DFT results

Within r2SCAN+rVV10, YRh4NiGa2 [P4/mmm, #123] is found to have a density of states within about 0.4 eV of the Fermi energy of 0.454 states/eV per atom, a spin polarization around the Fermi energy of -42.92 % and a max. atomic spin moment ms of 1.011 μB. Cd(Al) (next to 6 Al and 6 W) in Ti2W2AlC3 [P-6m2, #187] (dopant: Cd, 12.5%) was studied in HSE06 (remark: doubtful: the cells may differ in a second way, such as a distortion that only some of them made, so their differences needn't come from the stated change), where its density of states within about 0.4 eV of the Fermi energy equals 0.341 states/eV per atom. Within GGA-PBEsol, Br(Te) (site 2 of 2) in PdTe2 [Pnma, #62] (1/16 substitution) is found to have a density of states within about 0.4 eV of the Fermi energy of 0.487 states/eV per atom. Sn(In) in HfZrInAl [P4mm, #99] (1/8 substitution) was studied in GGA-PBEsol, where its density of states within about 0.4 eV of the Fermi energy equals 0.652 states/eV per atom. Within r2SCAN+SOC, Si8C7Ge [Pmm2, #25] is found to have a density of states within about 0.4 eV of the Fermi energy of 0.063 states/eV per atom. Within GGA-PBEsol, Ta(Zn)^0 in Ta2MoZn [P4/mmm, #123] (simulation box of 32 atoms) is found to have a density of states within about 0.4 eV of the Fermi energy of 0.557 states/eV per atom. Within HSE06, Ca2CuZn4Ge3 [P-4m2, #115] is found to have a density of states within about 0.4 eV of the Fermi energy of 0.217 states/eV per atom. Ba8ZnGa2 [C2/m, #12] was studied in HSEsol, where its density of states within about 0.4 eV of the Fermi energy equals 0.769 states/eV per atom.